Computed values

- MgLiAgTiSe<sub>4</sub> (space group I-4): PET-MAD-S 1.6 (machine-learned potential) Debye temperature from elastic constants 183.5 K
- Bi<sub>2</sub>GeSb<sub>2</sub>Te<sub>7</sub> (space group P-3m1): r2SCAN+rVV10 electron band mass 0.19 m_0
- Sn<sub>2</sub>Ge<sub>2</sub>SSe<sub>3</sub> (space group R3m): TPSSh theoretical E<sub>g</sub> (direct) 0.601 eV
- Au<sub>2</sub>In<sub>2</sub>SnSb (space group P-4m2): MACE-MPA-0 (machine-learned potential) frequency of the lowest Γ-point optical mode (negative values denote imaginary frequencies) 37.93 cm^-1
- BaSr2CaTe4 (space group P2/m), +1% biaxial strain in the (100) plane: r²SCAN (remark: without LO-TO splitting) maximum zone-center phonon frequency (no LO-TO splitting) 164 cm^-1
- La<sub>2</sub>YHf (space group Pmmm): HSE06 (remark: doubtful: it includes the strain energy of another functional's geometry) formation energy per atom 0.20 eV per atom
- Mg<sub>2</sub>CdTe<sub>3</sub> (space group Cmc2<sub>1</sub>): HSE06 formation energy per atom -0.88 eV per atom
- SnTiS2Se2 (space group P3m1): r2SCAN+rVV10 (remark: doubtful: the gap is so narrow that the bands may be inverted) hole effective mass (harmonic mean over directions) 0.194 m_0